First-principles data

amorphous mixed oxide of indium, gallium and zinc in the atomic proportions 1:4:1, Ga atom (bonded to 4 O at 1.82 to 1.88 Å) (the lower in coupling of 2 such), defect-free, quenched sample 7 / r²SCAN (remark: such values missed their lab check; a learned potential made the glass; the sign means little, as η is near 1) / quadrupole coupling C_Q of ⁷¹Ga: 14.5 MHz / field-gradient asymmetry η: 0.93
amorphous In-Ga oxide (In:Ga = 1:5), Ga atom (bonded to 4 O; 2.05 Å from the defect) at an O vacancy (charge 0; the missing O was bonded to 1 In and 2 Ga; nearest metals Ga at 1.6 Å, Ga at 2.1 Å, In at 2.2 Å, Ga at 3.0 Å and Ga at 3.3 Å) / r²SCAN (remark: such values missed their lab check; a learned potential made the glass) / quadrupole coupling C_Q of ⁷¹Ga: 16.6 MHz / field-gradient asymmetry η: 0.73